First-principles data

[r²SCAN on HSE06 geometries] α-quartz SiO2 (space group P3221), B on Si's site next to Mg on Si's site, charge -2, spin 1/2, about C1 symmetry, nucleus: O with 1 B at 1.47 Å and 1 Mg at 2.00 Å, with the most spin: quadrupole coupling eQVzz/h of ¹⁷O = -14.3 MHz, net spin on the atom (in its Voronoi cell) = 0.853 electrons
[DD-PBE0 on HSE06 geometries] wurtzite ZnO, Cu-vacancy pair (Cu(Zn)–V(Zn)), charge -2, spin 1/2, about Cs symmetry, nucleus: O with 4 Zn at 1.96 to 1.99 Å, 4.87 Å from the atom with the most spin, mean of 2 alike (remark: the sign means little, as η is near 1): quadrupole coupling eQVzz/h of ¹⁷O = -0.30 MHz
[r²SCAN on HSE06 geometries] HfO2 (space group Pca21), vacancy of Hf, charge -3, spin 1/2, about C1 symmetry, nucleus: O with 4 Hf at 2.16 to 2.27 Å and 1 O at 2.20 Å, 2.2 Å from the atom with the most spin (remark: this charge is never the stable one; the electron may be partly the host's own): quadrupole coupling eQVzz/h of ¹⁷O = -2.62 MHz, net spin on the atom (in its Voronoi cell) = 0.187 electrons
[r²SCAN on HSE06 geometries] bixbyite In2O3 (space group Ia-3), F on O's site next to a vacancy of In, charge -1, spin 1/2, on the In site with 6 O at a mean 2.19 Å, about C1 symmetry, nucleus: O with 4 In at 2.17 to 2.26 Å, 2.66 Å from the atom with the most spin (remark: this charge is never the stable one): quadrupole coupling eQVzz/h of ¹⁷O = -0.92 MHz, net spin on the atom (in its Voronoi cell) = 0.085 electrons